First-principles data

trigonal BaPtTaO6 in P312 by HSE06 -> calculated energy gap 0.99 eV
tetragonal SrCu4Zn9 in I4/mcm by r2SCAN -> unscreened plasma energy of the conduction electrons 4.56 eV, minimum Drude plasma frequency over polarization directions 4.50 eV, lowest plasmon energy 11.73 eV, −Re(ε)/Im(ε) at a wavelength of 633 nm 0.63, absorptance averaged over the solar spectrum in the opaque limit 28 %, T_lum (film thickness 10 nm) 24 %
rhombohedral NaLa6FeI12 in R-3 by r2SCAN+rVV10 -> ΔE_hull 32 meV atom⁻¹, E_coh 3.93 eV atom⁻¹, crystal density 4.95 g/cm3, E_form (SOC) -1.471 eV atom⁻¹
Ca3Au8Bi in P3m1 by r2SCAN -> interband ε2 at 0.5 eV 76, interband ε2 at 0.75 eV 84, interband ε2 at 1 eV 60, interband ε2 at 1.25 eV 39, interband ε2 at 1.5 eV 25, interband ε2 at 2 eV 15
cubic Ag3ZrF8 in Pm-3m by r2SCAN -> local magnetic moment on Ag 0.25 μ_B, local magnetic moment on F 0.03 μ_B
hexagonal Ti2Ta3Ge3 in P6_3/mcm by r2SCAN -> DOS at the Fermi level (SOC included) 0.73 per eV per atom
monoclinic Sc4RuBi in C2/c by r2SCAN -> Bader volume averaged over Sc sites 15.8 Å^3, Bader volume averaged over Ru sites 33.3 Å^3, Bader volume averaged over Bi sites 45.5 Å^3
La5Ga2Si in I4/mcm by r2SCAN -> logarithmic volume derivative of the magnetic moment 3.47, bulk modulus 47.3 GPa